First-principles data

Zr$_2$Sn$_2$Se$_5$S$_3$, 2D sheet by LDA (remark: doubtful: it includes the strain energy of another functional's geometry) => energy of mixing from ZrSnS4 and ZrSnSe4 as such sheets -4.152 meV/atom